Simulation summary

Compound & Symmetry & Case & Functional & Remark & Result & measured \\
\hline
orthorhombic TaRuNiCu & Pmmm & -2.4% biaxial strain in the (001) plane, other dimensions held & HSE06 hybrid DFT & - & lowest zone-center optical phonon frequency (negative if imaginary) 137.6 cm-1 & - \\
monoclinic gallium(III) oxide & - & -2% uniaxial strain along [010] & GW (G0W0@r2SCAN) & - & theoretical lowest direct bandgap 4.703 eV & unstrained Ga2O3 (β, C2/m): smallest direct gap = 4.9 eV (ARPES) \\
Cs2KI3 & P-3m1 & - & PET-MAD-S 1.6 (machine-learned potential) & - & compression modulus 10 GPa & - \\
trigonal Y2InAlN4 & P3m1 & - & DFT (PBEsol) & doubtful & average high-frequency dielectric constant 6.915; n_∞ (orientational average) 2.630 & - \\
tetragonal InBiV2O8 & I-4m2 & - & r2SCAN meta-GGA & - & m_e* 2.88 m_0 & - \\
tetragonal ordered AlAs0.25Sb0.75 & P-4m2 & -1% uniaxial strain along [100] & TPSS & - & cell volume per atom 28.0 Å3/atom & - \\
tetragonal ordered Cd0.8Mg0.2S & I-4m2 & - & MS1 & - & theoretical E_gap 1.93 eV & - \\
hexagonal AgCu6Ge & P-6m2 & - & HSE06 hybrid DFT & - & DOS near E_F (about ±0.2 eV) 0.231 states/eV per atom & - \\
trigonal AgNiSb2 & P-3m1 & - & DFT (PBEsol) & - & in-plane ρλ product 11.36 10⁻¹⁶ Ω m²; product of resistivity and electron mean free path along the c direction 20.99 10⁻¹⁶ Ω m² & - \\
Zn3SiGe2P6 & C2 & - & r2SCAN+rVV10 & - & cell volume per atom 19.3 Å3/atom & - \\
Sr2IrCuN2 & Pmmm & - & r2SCAN meta-GGA & - & DOS near E_F (about ±0.2 eV) 0.256 states/eV per atom & - \\
orthorhombic ordered MgS0.2Se0.8 & Immm & at 6 GPa & PET-OMAD-S (machine-learned potential) & - & cell volume per atom 18.2 Å3/atom & - \\
orthorhombic ordered Mg0.75Hg0.25O & Pmmm & - & HSE06 hybrid DFT & - & cell volume per atom 10.8 Å3/atom & - \\
tetragonal MgCdSi2P4 & I-4 & - & DFT-LDA & doubtful: it includes the strain energy of another functional's geometry & formation energy from the elements -0.32 eV per atom & - \\
tetragonal RbMnSe2 & I-4m2 & - & HSE06 hybrid DFT & without LO-TO splitting & top zone-centre optical mode 241 cm-1 & - \\
cubic CeAu2Cd & Fm-3m & - & r2SCAN meta-GGA & - & net magnetic moment μ 0.29 μB per atom & - \\